surface reaction CH2OH_ads → CH2_ads + OH_ads on Al3Ti(110), Al termination
functional: r2SCAN+rVV10//rev-vdW-DF2
remark: the same calculation in rev-vdW-DF2 missed its lab check
energy barrier for the surface reaction from the adsorbed initial state: 0.62 eV

bare Ru(0001), TiCl4 adsorbed on a full inhibitor layer of acetylacetone (enol) (bound by Hacac → C5H7O2* + ½ H2; 2.5 per nm²), 1.57 nm² cell
functional: r2SCAN+rVV10
closest approach of the molecule's Cl to any inhibitor H atom: 2.71 Å
precursor Ti height relative to the top of the undisturbed layer (highest heavy atom): -0.1 Å
sum of the Bader net atomic charges over the adsorbed molecule: -0.38 e

gaseous MoCp2(OMe)2⁺, doublet, cation of: bis(cyclopentadienyl)dimethoxomolybdenum
functional: ωB97X-D3(BJ)
lowest Hirshfeld spin population on any one OMe ligand: 0.09
highest Hirshfeld spin density on a single methoxy group: 0.13

gas-phase ion-pair formation e⁻ + AlMe(AsH3) → Al(AsH3)⁺ + CH3⁻ + e⁻
functional: CCSD(T)//ωB97X-D3(BJ)
remark: not checked against measurements
thermochemical threshold at 0 K: 8.29 eV

gas-phase dissociation GaMeF2 → GaF2 + CH3
functional: r2SCAN-D4//ωB97X-D3(BJ)
remark: not checked against measurements
ΔE_diss(0 K): 3.07 eV

amorphous HfO2 with 6.7 OH per nm², reaction O-H* + HfCl4 → O-HfCl3* + HCl at a full inhibitor layer of butanethiol (bound by BuSH + OH* → C4H9S* + H2O; 3.3 per nm²), 1.19 nm² cell
functional: HSE06-D3(BJ)//r2SCAN+rVV10
remark: not checked against measurements; one patch of a glass that a learned potential made
ΔE_rxn (separated reactants → separated products): -0.85 eV

single adatom of Mo on W(110) with one quarter of its top-layer sites taken by Cr
functional: transition-state theory on PBEsol
remark: not checked against measurements; the added element's arrangement is assumed
Γ_hop per path in the easiest direction at 25 °C: 1.3e-11 s⁻¹
Γ_hop per path in the easiest direction at 100 °C: 6.1e-07 s⁻¹
Γ_hop per path in the easiest direction at 250 °C: 0.13 s⁻¹
Γ_hop per path in the easiest direction at 400 °C: 110 s⁻¹

Σ13 (431)[-111] symmetric tilt grain boundary in rock-salt MgO
functional: PBEsol
remark: not checked against measurements
GB energy: 2.295 J/m^2

P–Re pair (neutral atoms, isolated), lowest electronic state found, head-on collision, by centre-of-mass energy
functional: scalar-relativistic PBE0
remark: not checked against measurements
r_min at 1000 eV: 0.574 Å
r_min at 3000 eV: 0.4042 Å

amorphous phase of In-Ga-Zn-O with 3:1:1 cation stoichiometry, In atom (neighbours O at 2.07, 2.10, 2.11, 2.11 and 2.22 Å; nearest metal Ga at 3.18 Å), defect-free, quenched sample 2
functional: r2SCAN ΔSCF
remark: not checked against measurements; a learned potential made the glass
In 3d core-level shift (CLS) from the mean In binding energy in the pristine film: -0.05 eV

zircon-type hafnium silicate, N atom occupying an O lattice site, charge +2, spin 1/2, about C1 symmetry, nucleus: Hf with 7 O at 2.01 to 2.46 Å and 1 N at 2.19 Å, 2.19 Å from the atom with the most spin
functional: PBEsol on HSE06 geometries
remark: a lower, rearranged state exists; the isotropic part lacks core polarization
isotropic hyperfine coupling constant of ¹⁷⁷Hf: -10.3 MHz
dipolar ¹⁷⁷Hf hyperfine coupling constant T (A∥ = a_iso + 2T): -0.44 MHz

β-Ga2O3 [C2/m], Ag on Ga's site, on the Ga site with 6 O neighbours at a mean 2.00 Å, net spin 1 μB at charge -1 and 0 μB at charge -2
functional: r2SCAN
remark: the host also self-traps holes; such values missed their lab check
free-to-bound emission linewidth at 0 K (hole capture in charge state -2): 0.46 eV

vacancy-compensated Zn-doped wurtzite GaN (Zn on 18.8% of cation sites, vacancies on 6.25% of N sites), stress-free, one quasi-random Ga39Zn9N45 cell, single domain
functional: r2SCAN+rVV10
clamped-ion piezoelectric coefficient e33: -0.71 C/m2
internal-relaxation part of the piezoelectric stress coefficient e33: 1.56 C/m2
clamped-ion elastic stiffness C33: 401 GPa

(110) surface of molybdenum carrying 5.4 Cl per nm² on the terrace, etch step *MoCl3 + *Cl → MoCl4(g) (the Mo is an adatom, and takes Cl from the terrace), 1.12 nm² cell
functional: rev-vdW-DF2//r2SCAN+rVV10
remark: not checked against measurements; a structure isn't fully relaxed; its electronic state is in doubt; the open-shell product is less sure
effective barrier including desorption, defined as the largest rise from any state to a later state: 4.95 eV

ZnO:Zr (P63mc, [Zr] = 1.2×10²¹ cm⁻³, 2.78% of Zn sites), periodic array of neutral dopants, at the undoped r2SCAN lattice, no spin-orbit coupling
functional: LAK on r2SCAN geometries
remark: not checked against measurements
electron–dopant coupling strength (RMS matrix element × cell volume, Δk = 0.60 Å⁻¹, 1.05 eV from the CB edge): 20 eV Å³

IrO + Br⁺ + 2e⁻ channel in the electron ionization of gas-phase IrOBr
functional: PBE0-D3(BJ)//ωB97X-D3(BJ)
remark: not checked against measurements; a ground state's spin is unsure
thermochemical threshold at 0 K: 15.18 eV

eighth transition state in the aqueous cleavage of the Si-N bond of Si(NH2)2F-NHSiH3 (a cluster model of silicon nitride) by NH2OH (by its O), 3 further explicit waters, etchant at 1 mol/L, associative path; at this point: Si-N breaks
functional: B3LYP-D4/C-PCM
Si–N(leaving group) distance: 2.653 Å
magnitude of the unstable-mode frequency: 86 cm⁻¹

capture of a free electron by vapor-phase SiH2(CF3) with dissociation to SiH2⁻ + CF3
functional: PBE0-D3(BJ)//ωB97X-D3(BJ)
remark: not checked against measurements
thermochemical threshold at 0 K: 1.44 eV

amorphous SiO2 with 4.1 OH per nm², reaction O-H* + BCl3 → O-BCl2* + HCl (first ligand exchange), 1.45 nm² cell
functional: r2SCAN+rVV10
remark: one patch of a glass that a learned potential made
Bader charge of the reacting B atom at the transition state: 2.17 e
Bader charge of the reacting Cl atom at the transition state: -0.64 e

cubic aluminum phosphide, As atom occupying an Al lattice site, neutral, 1e20 defects/cm³
functional: HSE06 (partly with r2SCAN force constants) + T-matrix and Boltzmann transport
remark: the same calculation in r2SCAN missed its lab check; from a small supercell, whose images affect the defect strongly
phonon thermal conductivity at 200 K: 47.6 W/(m·K)
phonon thermal conductivity at 400 K: 29.8 W/(m·K)
phonon thermal conductivity at 600 K: 22.0 W/(m·K)

reaction ZrCl(NH2)2(g) + e⁻ → ZrCl(NH2)⁺(g) + NH2⁻(g) + e⁻
functional: PBE0-D3(BJ)//ωB97X-D3(BJ)
remark: not checked against measurements
thermochemical threshold at 0 K: 10.46 eV

cubic aluminum (Al) [Fm-3m, no. 225], jump of one solute Co atom into a neighboring Al vacancy, 2.83 Å jump with fractional vector 0, 0.5, 0.5
functional: RPBE
remark: not checked against measurements
forward hop barrier: 1.22 eV

gaseous SiEt3, name: triethylsilicon
functional: PBE0-D3(BJ)//ωB97X-D3(BJ)
remark: this method's mean absolute error is over its lab check's limit
adiabatic EA: 0.85 eV

gaseous PH2(CF3), name: (trifluoromethyl)phosphine
functional: ωB97X-D3(BJ)
distance between the central P atom and a coordinating H atom: 1.414 Å
P–C distance: 1.878 Å
smallest C–P–H bond angle: 93 deg
∠(C–P–H)_max: 94 deg
θ(H–P–H): 94 deg

aqueous conversion of [Ti(C6H5O7)(OH)(H2O)2] (distorted octahedral, singlet, ligand bound by 1 alcohol O and 2 carboxyl O, protonated at carboxyl O) to [Ti(C6H6O7)(OH)2(H2O)] (octahedral, singlet, ligand bound by 1 alcohol O and 2 carboxyl O, protonated at carboxyl O ×2), balanced by liquid water; ligand, in any protonation state: citrate
functional: LC-ωPBE-D3(BJ)/SMD//B3LYP-D4 with no outer waters
remark: not checked against measurements
standard Gibbs energy change at 25 °C: 6.0 kJ/mol

Ti(CH3)Cl3* + SiH3* → Ti(CH3)Cl2* + SiH3Cl* step on the (111) surface of C54-phase TiSi2 with Si termination
functional: RPBE//rev-vdW-DF2
remark: this method puts whole depositions too far uphill; a pose that displaces a surface atom is lower; a pose with a barely broken bond is lower
reaction energy E_rxn, non-interacting separate adsorbates: 0.62 eV

the third intermediate in the aqueous cleavage of the Ge-Sn bond of GeF3-SnH3 (a cluster model of GeSn) by HF2⁻, 3 further explicit waters, etchant at 1 mol/L, associative path; at this point: with the bond broken and a new group on the center
functional: ωB97M-V/SMD//B3LYP-D4
central Ge atomic charge (IAO): 1.97 e
IAO partial charge of the leaving tin atom: -0.16 e

reduced-density amorphous InGaZnO4 (ρ = 5.24 g cm⁻³), O atom (bonded to 3 In; 3.76 Å from the defect) at an O vacancy (charge +2; the missing O was bonded to 1 In, 1 Ga and 1 Zn; nearest metals In at 2.5 Å, Zn at 2.7 Å, Ga at 2.8 Å, Zn at 3.0 Å and In at 3.1 Å)
functional: LAK on r2SCAN geometries
remark: such values missed their lab check; a learned potential made the glass
NQCC C_Q for ¹⁷O: 4.17 MHz

amorphous phase of In-Ga-Zn-O with 2:2:1 cation stoichiometry, Ga atom (bonded to 5 O; 3.71 Å from the defect) at interstitial H (charge +1; as a hydroxyl; nearest metals Ga at 2.3 Å, Ga at 2.5 Å, Zn at 2.6 Å, In at 2.7 Å and Zn at 3.2 Å)
functional: r2SCAN
remark: not checked against measurements; a learned potential made the glass; without the cell's charged background, about 0.2 eV higher per unit of positive charge; with the core hole its sign may differ
initial-state gallium 1s core-electron binding energy minus its mean value in the film without defects: -0.04 eV
initial-state Ga 1s core-level binding energy shift relative to the same atom in the defect-free structure: 0.04 eV

Be–Sc pair (neutral atoms, isolated), lowest electronic state found
functional: scalar-relativistic r2SCAN
highest occupied orbital eigenvalue ε_H at 1.3 Å: -4.13 eV
highest occupied orbital eigenvalue ε_H at 1.4 Å: -3.99 eV
highest occupied orbital eigenvalue ε_H at 1.5 Å: -3.69 eV
highest occupied orbital eigenvalue ε_H at 1.6 Å: -3.48 eV
highest occupied orbital eigenvalue ε_H at 1.8 Å: -3.40 eV
highest occupied orbital eigenvalue ε_H at 2 Å: -3.63 eV

Na–Mo pair (neutral atoms, isolated), lowest electronic state found, classical scattering by the repulsive part of the potential, by centre-of-mass energy
functional: scalar-relativistic LDA
remark: not checked against measurements
transport cross-section σ_tr at E = 100 eV: 3.41 Å²
transport cross-section σ_tr at E = 300 eV: 1.90 Å²
transport cross-section σ_tr at E = 1000 eV: 0.950 Å²
transport cross-section σ_tr at E = 3000 eV: 0.445 Å²

bare Si0.5Ge0.5(100) slab whose surface dimers are buckled with p(2×2) periodicity, AsH3 adsorbed, 1.22 nm² cell, gas at 10 Pa
functional: transition-state theory on optB88-vdW//r2SCAN+rVV10
remark: not checked against measurements; one random arrangement of the alloy
log10 of the equilibrium site occupancy (fraction of sites) by the intact molecule at 250 °C, neglecting reactions: -4.6